Task: estimate the r2SCAN+rVV10 result for the 121Sb Mössbauer parameters of SrMg2BiSb in P3m1.
Answer: chemical isomer shift of antimony with respect to InSb 1.54 mm/s, quadrupole coupling eQV_zz at the Sb site 0.39 mm/s, EFG tensor eigenvalue V_zz for Sb -0.89 ×10²¹ V/m² and Sb-site field-gradient asymmetry parameter 0.00

Task: estimate the r2SCAN+rVV10 result for chalcopyrite CdSnAs2.
Answer: abs. cross section per particle volume (small sphere in water, 400–700 nm) 9.6 μm²/μm³ and abs. cross section per particle volume (small sphere in water, 700–1350 nm) 1.7 μm²/μm³

Q: What does r²SCAN give for EuPt2Si2 in I4/mmm?
A: The mean atomic volume is 17.8 Å³ per atom.

Q: What does r²SCAN give for Ca2IrInN in P4/mmm?
A: The DOS at the Fermi level is 0.52 per eV per atom.

Q: What does r²SCAN give for Bi12O16F5 in P-1?
A: The valence band effective density of states N_v at 300 K is 4.4e+20 per cm³, the energy separation to the next valence band of the same spin is 0.00 eV and the separation of the valence-band edges of the two spin channels is 0.31 eV.

Q: What does r²SCAN give for CuCr4Se8 in F-43m?
A: The average net Bader charge per Cu atom is 0.50 e, the average net Bader charge per Cr atom is 1.22 e and the average net Bader charge per Se atom is -0.67 e.

Task: estimate the r²SCAN result for Sr2Ag3Ga2 in Cmcm.
Answer: bulk resistivity times mean free path along the axis where the product is largest 31.5 ×10⁻¹⁶ Ω m²

Task: estimate the r²SCAN result for TmCr2Si2 in I4/mmm (remark: 4f moments left out).
Answer: slope of ln(magnetic moment) vs. ln(volume) 1.19 and incompressibility K 104 GPa

Q: What does r²SCAN give for Ta4RuRh5 in P-1?
A: The formation energy from the elements is -0.53 eV atom⁻¹.

Q: What does r2SCAN+SOC give for Cr3CoIr12 in P4/mmm?
A: The MAE density is -4.80 MJ/m³, the magnetocrystalline anisotropy (MCA) is -1.6 meV per magnetic atom and the spin magnetization μ₀M is 0.08 T.

Task: estimate the r²SCAN result for CaRhPtGa2 in P4/nmm.
Answer: distance between the nearest rhodium and gallium atoms 2.46 Å, distance between the nearest platinum and gallium atoms 2.49 Å and distance between the nearest calcium and rhodium atoms 3.19 Å

Task: estimate the r2SCAN+SOC result for Bi2MgTiO6 in P2_1/c.
Answer: magnitude of the valence-band spin splitting 0.00 meV, valence-band spin-splitting constant 0.00 eV Å, CB spin splitting 0.00 meV and conduction-band spin-splitting constant α 0.00 eV Å

Task: estimate the r2SCAN+rVV10 result for LaRuSb2 in P4/nmm.
Answer: abs. cross section per particle volume (small sphere in water, 400–700 nm) 19 μm²/μm³ and abs. cross section per particle volume (small sphere in water, 700–1350 nm) 6.7 μm²/μm³

Q: What does r²SCAN give for CePd2P2 in I4/mmm?
A: The per-atom electron population of the occupied P(3p) states is 3.5 and the DOS-weighted average of E − E_F over occupied P 3p states is -4.72 eV.

Task: estimate the r²SCAN result for ThCF in C2/m.
Answer: C46 6.7 GPa

Q: What does r2SCAN+rVV10 give for BaP in Pbca?
A: The electron density-of-states effective mass is 1.1 m_e, the N_C (300 K) is 3e+19 per cm³, the ΔE to next CB is 0.00 eV, the hole effective mass m_p* is 1.1 m_e, the hole density-of-states effective mass is 1.1 m_e and the valence band effective density of states N_v at 300 K is 3e+19 per cm³.